Simulation summary

formula	symmetry	theory	result
Zr2IrSi	P2_1/m	r²SCAN	4d-projected local density of states at the Fermi level per eV per zirconium atom 1.08; 5d-projected local density of states at the Fermi level per eV per iridium atom 0.42; 3p-projected local density of states at the Fermi level per eV per silicon atom 0.37
CaRu2Zn2C	P4/mmm	r²SCAN	3d-projected local density of states at the Fermi level per eV per calcium atom 0.26; 4d-projected local density of states at the Fermi level per eV per ruthenium atom 0.87; 3d-projected local density of states at the Fermi level per eV per zinc atom 0.013; 2p-projected local density of states at the Fermi level per eV per carbon atom 0.13
NiAgZn6	P4/mmm	r²SCAN	3d-projected local density of states at the Fermi level per eV per nickel atom 0.37; 4d-projected local density of states at the Fermi level per eV per silver atom 0.029; 3d-projected local density of states at the Fermi level per eV per zinc atom 0.005
Ni3Pt4B2	C2/m	r²SCAN	3d-projected local density of states at the Fermi level per eV per nickel atom 0.59; 5d-projected local density of states at the Fermi level per eV per platinum atom 0.50; 2p-projected local density of states at the Fermi level per eV per boron atom 0.14
Ti2Mo2C3	C2/m	r²SCAN	3d-projected local density of states at the Fermi level per eV per titanium atom 0.71; 4d-projected local density of states at the Fermi level per eV per molybdenum atom 0.66; 2p-projected local density of states at the Fermi level per eV per carbon atom 0.11
Rh5AgZn6	Immm	r²SCAN	4d-projected local density of states at the Fermi level per eV per rhodium atom 0.65; 4d-projected local density of states at the Fermi level per eV per silver atom 0.058; 3d-projected local density of states at the Fermi level per eV per zinc atom 0.015
CoZnGe	P4_2/mmc	r²SCAN	3d-projected local density of states at the Fermi level per eV per cobalt atom 0.93; 3d-projected local density of states at the Fermi level per eV per zinc atom 0.016; 4s-projected local density of states at the Fermi level per eV per germanium atom 0.049; 4p-projected local density of states at the Fermi level per eV per germanium atom 0.48
LaAg2Al	Pnma	r²SCAN	5d-projected local density of states at the Fermi level per eV per lanthanum atom 1.11; 4f-projected local density of states at the Fermi level per eV per lanthanum atom 0.090; 4d-projected local density of states at the Fermi level per eV per silver atom 0.055; 3p-projected local density of states at the Fermi level per eV per aluminum atom 0.56
Ti5AgZn6	Immm	r²SCAN	3d-projected local density of states at the Fermi level per eV per titanium atom 0.96; 4d-projected local density of states at the Fermi level per eV per silver atom 0.085; 3d-projected local density of states at the Fermi level per eV per zinc atom 0.014
Ho5Tl3	I4/mcm	r²SCAN	5d-projected local density of states at the Fermi level per eV per holmium atom 0.59; 6s-projected local density of states at the Fermi level per eV per thallium atom 0.012; 6p-projected local density of states at the Fermi level per eV per thallium atom 0.20
RhAu2Bi4	C2/m	r²SCAN+rVV10	4d-projected local density of states at the Fermi level per eV per rhodium atom 0.55; 5d-projected local density of states at the Fermi level per eV per gold atom 0.098; 6s-projected local density of states at the Fermi level per eV per bismuth atom 0.040; 6p-projected local density of states at the Fermi level per eV per bismuth atom 0.53
Ca2Ni5C3	P4/mbm	r²SCAN	3d-projected local density of states at the Fermi level per eV per calcium atom 0.25; 3d-projected local density of states at the Fermi level per eV per nickel atom 0.73; 2p-projected local density of states at the Fermi level per eV per carbon atom 0.34
Hf2NiP	P21/m	r²SCAN	5d-projected local density of states at the Fermi level per eV per hafnium atom 0.67; 3d-projected local density of states at the Fermi level per eV per nickel atom 0.41; 3p-projected local density of states at the Fermi level per eV per phosphorus atom 0.073
trinickel tetrasulfide	C2/m	r²SCAN	3d-projected local density of states at the Fermi level per eV per nickel atom 0.43; 3p-projected local density of states at the Fermi level per eV per sulfur atom 0.49
FeRh5Ga2	I4/mmm	r²SCAN	3d-projected local density of states at the Fermi level per eV per iron atom 0.40; 4d-projected local density of states at the Fermi level per eV per rhodium atom 0.82; 4s-projected local density of states at the Fermi level per eV per gallium atom 0.035; 4p-projected local density of states at the Fermi level per eV per gallium atom 0.13
NbPd6Ga	P4/mmm	r²SCAN	4d-projected local density of states at the Fermi level per eV per niobium atom 0.47; 4d-projected local density of states at the Fermi level per eV per palladium atom 0.086; 4s-projected local density of states at the Fermi level per eV per gallium atom 0.019; 4p-projected local density of states at the Fermi level per eV per gallium atom 0.33
Mg4NiBi	Immm	r²SCAN	3d-projected local density of states at the Fermi level per eV per nickel atom 0.41; 6s-projected local density of states at the Fermi level per eV per bismuth atom 0.037; 6p-projected local density of states at the Fermi level per eV per bismuth atom 0.23
Zr3Ir2PdZn2Al	Amm2	r²SCAN	4d-projected local density of states at the Fermi level per eV per zirconium atom 0.93; 5d-projected local density of states at the Fermi level per eV per iridium atom 0.42; 4d-projected local density of states at the Fermi level per eV per palladium atom 0.17; 3d-projected local density of states at the Fermi level per eV per zinc atom 0.011; 3p-projected local density of states at the Fermi level per eV per aluminum atom 0.62
Ca3Au7Si4	C2/m	r²SCAN	3d-projected local density of states at the Fermi level per eV per calcium atom 0.27; 5d-projected local density of states at the Fermi level per eV per gold atom 0.096; 3p-projected local density of states at the Fermi level per eV per silicon atom 0.43
Hf5Cu3	P4/mmm	r²SCAN	5d-projected local density of states at the Fermi level per eV per hafnium atom 0.71; 3d-projected local density of states at the Fermi level per eV per copper atom 0.13
PrCuAl3	I4mm	r²SCAN	5d-projected local density of states at the Fermi level per eV per praseodymium atom 0.50; 3d-projected local density of states at the Fermi level per eV per copper atom 0.059; 3p-projected local density of states at the Fermi level per eV per aluminum atom 0.17
Ta3WB4	Amm2	r²SCAN	5d-projected local density of states at the Fermi level per eV per tantalum atom 0.42; 5d-projected local density of states at the Fermi level per eV per tungsten atom 0.56; 2p-projected local density of states at the Fermi level per eV per boron atom 0.070
ScCo6Sn6	P6/mmm	r²SCAN	3d-projected local density of states at the Fermi level per eV per scandium atom 1.20; 3d-projected local density of states at the Fermi level per eV per cobalt atom 0.79; 5s-projected local density of states at the Fermi level per eV per tin atom 0.033; 5p-projected local density of states at the Fermi level per eV per tin atom 0.17
MoMn2	Fd-3m	r²SCAN	4d-projected local density of states at the Fermi level per eV per molybdenum atom 0.67; 3d-projected local density of states at the Fermi level per eV per manganese atom 0.54
BaIr2Sn2	I4/mmm	r²SCAN	5d-projected local density of states at the Fermi level per eV per barium atom 0.65; 5d-projected local density of states at the Fermi level per eV per iridium atom 1.08; 5s-projected local density of states at the Fermi level per eV per tin atom 0.064; 5p-projected local density of states at the Fermi level per eV per tin atom 0.45
Ba3Pd20O40	Cm	r²SCAN	5d-projected local density of states at the Fermi level per eV per barium atom 0.063; 4d-projected local density of states at the Fermi level per eV per palladium atom 0.43; 2p-projected local density of states at the Fermi level per eV per oxygen atom 0.19
BaNiRhCu	R3m	r²SCAN	5d-projected local density of states at the Fermi level per eV per barium atom 0.084; 3d-projected local density of states at the Fermi level per eV per nickel atom 0.59; 4d-projected local density of states at the Fermi level per eV per rhodium atom 0.65; 3d-projected local density of states at the Fermi level per eV per copper atom 0.20
V2Ni6Pt	C2/m	r²SCAN	3d-projected local density of states at the Fermi level per eV per vanadium atom 0.95; 3d-projected local density of states at the Fermi level per eV per nickel atom 0.72; 5d-projected local density of states at the Fermi level per eV per platinum atom 0.37
Mg2Rh2IrZn5	P4/mbm	r²SCAN	4d-projected local density of states at the Fermi level per eV per rhodium atom 0.56; 5d-projected local density of states at the Fermi level per eV per iridium atom 0.98; 3d-projected local density of states at the Fermi level per eV per zinc atom 0.009
Y2Ag	Cmcm	r²SCAN	4d-projected local density of states at the Fermi level per eV per yttrium atom 1.09; 4d-projected local density of states at the Fermi level per eV per silver atom 0.063
Ta2Nb2In	C2/m	r²SCAN	5d-projected local density of states at the Fermi level per eV per tantalum atom 0.83; 4d-projected local density of states at the Fermi level per eV per niobium atom 1.04; 5s-projected local density of states at the Fermi level per eV per indium atom 0.038; 5p-projected local density of states at the Fermi level per eV per indium atom 0.27
La5AuGe2	I4/mcm	r²SCAN	5d-projected local density of states at the Fermi level per eV per lanthanum atom 0.70; 4f-projected local density of states at the Fermi level per eV per lanthanum atom 0.10; 5d-projected local density of states at the Fermi level per eV per gold atom 0.042; 4s-projected local density of states at the Fermi level per eV per germanium atom 0.021; 4p-projected local density of states at the Fermi level per eV per germanium atom 0.17